the Cr3Fe2 (100) surface in C2/m, no. 12 (11.4 Å film) was studied in LDA, where its density of states within about 0.2 eV of the Fermi level equals 1.386 states/eV per atom, its spin polarisation near the Fermi level equals 6.32 % and its largest spin moment on one atom equals 1.229 μB.

Within r2SCAN, PdNiGeSi in Pmm2, no. 25 is found to have a density of states within about 0.2 eV of the Fermi level of 0.293 states/eV per atom and a mean Fermi velocity of 6.475 10⁵ m/s.

gallium antimonide in I-4m2, no. 119 was studied in LDA (VWN), where its density of states within about 0.2 eV of the Fermi level equals 0.397 states/eV per atom and its mean Fermi velocity equals 11.79 10⁵ m/s.

the TiGeSi (110) surface in F222, no. 22 (4.2 Å film) was studied in optB86b-vdW (remark: doubtful), where its density of states within about 0.2 eV of the Fermi level equals 0.437 states/eV per atom.

Within PBEsol, the fcc gold (110) surface (4.3 Å film) is found to have a density of states within about 0.2 eV of the Fermi level of 0.334 states/eV per atom.

the RuCoSi2 (001) surface in P21, no. 4 (13.7 Å film) was studied in LDA, where its density of states within about 0.2 eV of the Fermi level equals 0.594 states/eV per atom, its spin polarisation near the Fermi level equals -3.72 % and its largest spin moment on one atom equals 0.316 μB.

the Cu2Sb-type manganese aluminum germanide (100) surface (3.9 Å film) was studied in PBEsol, where its density of states within about 0.2 eV of the Fermi level equals 0.832 states/eV per atom, its spin polarisation near the Fermi level equals -43.57 % and its largest spin moment on one atom equals 2.853 μB.

Within PBE, the HfZrN2 (001) surface in Pmmn, no. 59 (16.5 Å film) is found to have a density of states within about 0.2 eV of the Fermi level of 0.338 states/eV per atom.